Q: What does B3LYP-D4/C-PCM with no outer waters give for aqueous [CoCl3(OH)(H2O)2]⁻ (octahedral, singlet) (remark: a closed shell was kept, though an open one is lower)?
A: The min. bond length (Co-Cl) is 2.254 Å, the longest Co–Cl bond length is 2.323 Å, the Co–O_OH distance is 1.881 Å and the cobalt–water bond length is 2.000 Å.